Computed values

VCu3O6 [Cmc21]
functional: PBEsol
formation enthalpy: -1.12 eV atom⁻¹

Al₄As₇GaIn₃Sb [Pm]
functional: r2SCAN
formation enthalpy: -0.44 eV atom⁻¹

Cs₃F₄In [R3m]
functional: PBEsol
formation enthalpy: -2.42 eV atom⁻¹

As₂O₆Sr [P6₃/mcm]
functional: MACE-MPA-0 (machine-learned potential)
formation enthalpy: -1.94 eV atom⁻¹

Cd₂S₃Sn₄Te₃ [Amm2]
functional: r2SCAN+SOC
formation enthalpy: -0.33 eV atom⁻¹

Ba₃Lu₂O₆ [I4/mmm]
functional: r2SCAN+rVV10
formation enthalpy: -3.34 eV atom⁻¹

AsLaNNi₂ [Cmcm]
functional: MACE-MPA-0 (machine-learned potential)
formation enthalpy: -0.78 eV atom⁻¹

Cu2ZrSTe2 [C2/m]
functional: HSE06
formation enthalpy: -0.82 eV atom⁻¹

AuPt₃Sb₈ [R3̄]
functional: PET-OMat-S (machine-learned potential)
formation enthalpy: -0.36 eV atom⁻¹

CoPdTiZr [P4mm]
functional: PBEsol
formation enthalpy: -0.50 eV atom⁻¹

Rb₂SbScTe₄ [P2/m]
functional: LDA
formation enthalpy: -0.95 eV atom⁻¹

NbSiV [Pnma]
functional: r2SCAN
formation enthalpy: -0.71 eV atom⁻¹